Computed values

| compound | case | method | remark | result |
|---|---|---|---|---|
| interstitial H in the HfO2/Si(001) interface region | 0.1 Å into the amorphous HfO2 from interface 2, the lower (001) face of Si against HfO2, bonded to 1 O at charge +1, bonded to 1 H at charge -1 | DFT-r2SCAN | one site in one model; its rebonding leaves an atom further out short of a bond; the defect moves or rebonds away from this site; its depth differs with its charge; the same calculation in HSE06 missed its lab check | effective electron correlation energy, U_eff, of the defect in charge state 0 -0.75 eV |
| Al vacancy near the SiO2/polar-Al0.25Ga0.75N interfaces | site 3.1 Å inside Al0.25Ga0.75N from interface 1, where the metal face (0001) of Al0.25Ga0.75N meets SiO2, with 4 N nearest neighbours | DFT-HSE06 | one site in one model; the defect moves or rebonds away from this site; not converged with the cell's size; an unsure charge correction; this method missed its lab check | effective electron correlation energy, U_eff, of the defect in charge state +3 0.96 eV |
| interstitial O in amorphous In-Ga-Zn-O with an In:Ga:Zn atomic ratio of 5:1:6 | site stable as a peroxide at charge 0, O coordinated by Zn (1.97 Å) and Zn (1.99 Å), its partner O by In (2.15 Å) and In (2.24 Å) | HISS | a learned potential made the glass; not checked against measurements, and a related check on crystals missed; a single hole may be bound too weakly; one site in one model; includes a lasting rearrangement of the glass; a lower form of another sort isn't counted | defect correlation energy U_eff -1.74 eV |
| V_Ga near the SiO2/GaN interface on the polar faces of GaN | 5.9 Å into the GaN from interface 1 (Ga-face (0001) GaN against SiO2), site bonded to 4 N | HISS | one site in one model; the defect moves or rebonds away from this site; a broken-symmetry spin state; the same calculation in HSE06 missed its lab check | effective electron correlation energy, U_eff, of the defect in charge state +1 0.91 eV |
| an O vacancy near the interface of SiO2 on Si0.75Ge0.25(110) strained to Si | 0.3 Å into the amorphous SiO2 from interface 1, at a site bonded to 2 Si | TASK | one site in one model; includes a wider rearrangement of the stack; the same calculation in HSE06 missed its lab check | effective electron correlation energy, U_eff, of the defect in charge state -1 -1.88 eV |
| interstitial C near the interface of SiO2 on the polar faces of 4H-SiC | 2.1 Å into the amorphous SiO2 from interface 1, the Si face, (0001), of 4H-SiC against SiO2, bonded to 1 O at charge +2, bonded to 1 H + 1 O + 1 Si at charge -1 | TASK | one site in one model; the defect moves or rebonds away from this site; the same calculation in HSE06 missed its lab check | effective electron correlation energy, U_eff, of the defect in charge state 0 3.39 eV |
| near-interfacial O_i defect in an a-HfO2/a-In2O3 stack | 1.7 Å into the amorphous HfO2 from interface 2, bonded to 2 In + 1 O at charge +2, bonded to 2 Hf + 1 In at charge -2 | DFT-HSE06 | one site in one model; not converged with the cell's size; its depth differs with its charge; this method missed its lab check | effective electron correlation energy, U_eff, of the defect in charge state +1 -0.17 eV |
| V_Al near the Al2O3/Al0.25Ga0.75N(0001) interface | d = 0.8 Å from interface 1 into Al0.25Ga0.75N, (0001) Ga-face of Al0.25Ga0.75N abutting Al2O3, NN: 3 N + 1 O | DFT-HSE06 | one site in one model; a broken-symmetry spin state; this method missed its lab check | effective electron correlation energy, U_eff, of the defect in charge state -1 0.72 eV |
| hydrogen interstitial (H_i) in the vicinity of the monolayer MoS2/a-SiO2 interface | depth 0.4 Å in 1L-MoS2 (from interface 1), 1 O neighbours at q = +1, 1 S neighbours at q = -1 | HISS | one site in one model; includes a wider rearrangement of the stack; its depth differs with its charge; the same calculation in HSE06 missed its lab check | effective electron correlation energy, U_eff, of the defect in charge state 0 0.27 eV |
| near-interface As vacancy at Al2O3 on cation-terminated In0.5Ga0.5As(001) | d = 7.9 Å from interface 1 on the In0.5Ga0.5As side, upper In0.5Ga0.5As (001) face with cation termination contacting Al2O3, 2×Ga + 2×In coordination | TASK | one site in one model; the defect moves or rebonds away from this site; not converged with the cell's size; the same calculation in HSE06 missed its lab check | effective electron correlation energy, U_eff, of the defect in charge state -2 -0.16 eV |
| Ge vacancy near the SiO2/strained Si0.5Ge0.5(001) interface (in-plane lattice parameter of Si) | 9.1 Å into Si0.5Ge0.5 from interface no. 2, site having 2 Ge and 2 Si atoms as bonding partners | HISS | one site in one model; a nearby site is lower; a lower state of another sort isn't counted; not converged with the cell's size; the same calculation in HSE06 missed its lab check | effective electron correlation energy, U_eff, of the defect in charge state -1 0.46 eV; effective electron correlation energy, U_eff, of the defect in charge state -2 0.43 eV; effective electron correlation energy, U_eff, of the defect in charge state -3 0.40 eV |
| interstitial oxygen in low-density amorphous InGaZnO4 (5.53 g/cm³) | at a site where it rests at charge 0 as a peroxide ion, with O bonded to Zn at 1.98 Å, In at 2.17 Å, and O bonded to Ga at 1.99 Å, Zn at 2.05 Å, In at 2.57 Å | DFT-r2SCAN | a learned potential made the glass; not checked against measurements, and a related check on crystals missed; a single hole may be bound too weakly; one site in one model | defect correlation energy U_eff -0.09 eV |
| interstitial O in amorphous In-Ga-Zn-O with an In:Ga:Zn atomic ratio of 1:2:1 | at a site where it rests at charge 0 as a peroxide ion, with O bonded to In at 2.11 Å, Zn at 2.11 Å, and O bonded to Ga at 1.85 Å, In at 2.32 Å | DD-PBE0 | a learned potential made the glass; not checked against measurements, and a related check on crystals missed; a single hole may be bound too weakly; one site in one model | defect correlation energy U_eff -0.32 eV |
| gallium vacancy near the interface of Al2SiO5 with the (0001) surface of GaN | 6.1 Å into the GaN from interface 1 (Ga-face (0001) GaN against Al2SiO5), site bonded to 4 N | DFT-HSE06 | one site in one model; this method missed its lab check | effective electron correlation energy, U_eff, of the defect in charge state -1 0.45 eV; effective electron correlation energy, U_eff, of the defect in charge state -2 0.39 eV |
| H interstitial near the interfaces of Hf0.5Zr0.5O2 on SiO2 on Si(001) | 1.3 Å inside amorphous SiO2 from interface 1 between SiO2 and the upper (001) surface of Si, coordinated by 1 Si (q = +1) or 1 Si (q = -1) | DFT-HSE06 | one site in one model; its rebonding leaves an atom further out short of a bond; not converged with the cell's size; its depth differs with its charge; this method missed its lab check | effective electron correlation energy, U_eff, of the defect in charge state 0 0.24 eV |
| nitrogen substituting for oxygen near the interface of amorphous Al2O3 on amorphous InGa3Zn2O8 | site with 2 Al and 1 Ga neighbors in amorphous Al2O3, 1.8 Å away from interface 1 | DFT-HSE06 | one site in one model; includes a wider rearrangement of the stack; not converged with the cell's size; this method missed its lab check | effective electron correlation energy, U_eff, of the defect in charge state +2 0.68 eV |
| zinc substituting for hafnium near the interface of amorphous HfO2 on amorphous In3GaZn2O8 | within a-HfO2, 2.5 Å beyond interface 2, first shell of 7 O | DFT-r2SCAN | one site in one model; includes a wider rearrangement of the stack; involves a charge at which the stack's own anions bond to each other; the same calculation in HSE06 missed its lab check | effective electron correlation energy, U_eff, of the defect in charge state -1 -0.54 eV |
| near-interfacial Ag_i defect in an a-Al2O3/a-InGaZn4O7 stack | in a-InGaZn4O7, 0.1 Å from interface 1, nearest neighbours 4 O (q = +3) and 4 O + 1 Zn (q = +1) | TASK | one site in one model; includes a wider rearrangement of the stack; the defect moves or rebonds away from this site; not converged with the cell's size; its depth differs with its charge | effective electron correlation energy, U_eff, of the defect in charge state +2 0.08 eV |
| zinc substituting for hafnium near the interface of amorphous HfO2 on amorphous InGa3Zn2O8 | within a-HfO2, 0.9 Å beyond interface 2, first shell of 6 O | DFT-HSE06 | one site in one model; involves a charge at which the stack's own anions bond to each other; this method missed its lab check | effective electron correlation energy, U_eff, of the defect in charge state -1 -0.73 eV |
| interstitial O in amorphous In-Ga-Zn-O with an In:Ga:Zn atomic ratio of 1:3:2 | at a site where it rests at charge 0 as a peroxide ion, with O bonded to Ga at 1.94 Å, Ga at 2.12 Å, and O bonded to Zn at 2.02 Å, Ga at 2.16 Å, Zn at 2.19 Å | DFT-HSE06 | a learned potential made the glass; not checked against measurements, and a related check on crystals missed; a single hole may be bound too weakly; one site in one model; a lower form of another sort isn't counted | defect correlation energy U_eff -0.53 eV |
| interstitial H near the interface of nitrided SiO2 on Si(110) | 0.5 Å from interface 1 in a-SiO2, bonded to 1 N for q = +1 and to 1 Si for q = -1 | DFT-r2SCAN | one site in one model; the H stays a proton, with its electrons on the stack's own atoms; the same calculation in HSE06 missed its lab check | effective electron correlation energy, U_eff, of the defect in charge state 0 -0.56 eV |
| a Ga vacancy near the interface of pseudomorphic Al0.25Ga0.75N on GaN(0001) | 6.1 Å into the Al0.25Ga0.75N from interface 2, the N face, (000-1), of GaN against Al0.25Ga0.75N, at a site bonded to 4 N | HISS | one site in one model; the defect moves or rebonds away from this site; includes a wider rearrangement of the stack; not converged with the cell's size; a broken-symmetry spin state; the same calculation in HSE06 missed its lab check | effective electron correlation energy, U_eff, of the defect in charge state +2 -1.02 eV |
| V_O near the HfO2/GaAs(110) interface | d = 4.2 Å from interface 1 (upper GaAs(110)/a-HfO2 interface) into amorphous HfO2, coordinated by 4 Hf | DFT-HSE06 | one site in one model; includes a wider rearrangement of the stack; this method missed its lab check | effective electron correlation energy, U_eff, of the defect in charge state -1 0.40 eV |
| a Ge dangling bond (backed by three Ge) near the interface of GeO2 on Ge(110) | 0.9 Å into the Ge from interface 1 | HISS | one site in one model; the same calculation in HSE06 failed its lab check on Si and SiC | effective electron correlation energy, U_eff, of the defect in charge state 0 0.54 eV |
| O vacancy in the vicinity of the a-SiO2/a-ZrO2 interface | within a-ZrO2, 5.7 Å beyond interface 2, first shell of 3 Zr | HISS | one site in one model; a lower structure may be missing; the same calculation in HSE06 missed its lab check | effective electron correlation energy, U_eff, of the defect in charge state +1 0.22 eV |
| nitrogen substituting for oxygen near the interface of amorphous Al2O3 on amorphous In3GaZn2O8 | site with 2 Ga and 1 Zn neighbors in amorphous In3GaZn2O8, 2.4 Å away from interface 1 | TASK | one site in one model; includes a wider rearrangement of the stack; not converged with the cell's size; the same calculation in HSE06 missed its lab check | effective electron correlation energy, U_eff, of the defect in charge state +3 0.70 eV; effective electron correlation energy, U_eff, of the defect in charge state +2 0.31 eV; effective electron correlation energy, U_eff, of the defect in charge state +1 -1.27 eV; effective electron correlation energy, U_eff, of the defect in charge state 0 0.78 eV |
| zirconium substituting for aluminum near the interface of amorphous ZrO2 on amorphous Al2O3 | within a-Al2O3, 1.0 Å beyond interface 1, first shell of 5 O | DFT-HSE06 | one site in one model; not converged with the cell's size; this method missed its lab check | effective electron correlation energy, U_eff, of the defect in charge state 0 -0.36 eV |
| interstitial H in the HfO2/Ge(001) interface region | 2.3 Å into the Ge from interface 2, lower (001) face of Ge against HfO2, bonded to 2 Ge at charge +1 and to 1 Ge at charge -1 | DFT-HSE06 | one site in one model; its depth differs with its charge; this method missed its lab check | effective electron correlation energy, U_eff, of the defect in charge state 0 -1.36 eV |
| interstitial silicon near the interface of SiO2 on Si3N4 | interface 1, 2.4 Å into a-Si3N4, bonds to 2 N + 1 O + 1 Si (q = +2) and to 2 N + 1 Si (q = -2) | HISS | one site in one model; includes a wider rearrangement of the stack; the defect moves or rebonds away from this site; the same calculation in HSE06 missed its lab check | effective electron correlation energy, U_eff, of the defect in charge state +1 0.84 eV |
| As_In near the HfO2/In-terminated InAs(001) interface | 6.7 Å into the InAs from interface 2, the lower cation-terminated (001) face of InAs against HfO2, at a site bonded to 4 As | DFT-HSE06 | one site in one model; this method missed its lab check | effective electron correlation energy, U_eff, of the defect in charge state +1 0.26 eV |
| substitutional nitrogen impurity (N_O) in an amorphous oxide of Ga and Zn in the atomic ratio 1:2 | O site originally coordinated by Ga (1.85 Å) and three Zn (2.01, 2.01 and 2.10 Å) | DD-PBE0 | a learned potential made the glass; not checked against measurements, and a related check on crystals missed; a single hole may be bound too weakly; one site in one model; may include the glass's own relaxation | defect correlation energy U_eff -0.29 eV |
| Ge vacancy near the interface in a HfO2/SiO2/Si0.75Ge0.25(001) stack, Si0.75Ge0.25 strained to Si | d = 4.5 Å from interface 4 on the Si0.75Ge0.25 side, lower Si0.75Ge0.25 (001) face contacting SiO2, 1×Ge + 3×Si coordination | HISS | one site in one model; a nearby site is lower; a lower state of another sort isn't counted; not converged with the cell's size; the same calculation in HSE06 missed its lab check | effective electron correlation energy, U_eff, of the defect in charge state +1 0.67 eV; effective electron correlation energy, U_eff, of the defect in charge state 0 0.23 eV; effective electron correlation energy, U_eff, of the defect in charge state -1 0.28 eV |